First-principles data

Crystal; System; Method; Mean Born dynamical charge of Ce [e]; Mean Born dynamical charge of Zr [e]; Mean Born dynamical charge of O [e]
monoclinic (P21/c) ZrO2 with Ce on 12.5% of the cation sites; clamped to the polar phase's (111) plane at +2% biaxial strain, in its own lowest orientation, one quasi-random Zr28Ce4O64 cell; r2SCAN+rVV10; 5.65; 5.37; -2.70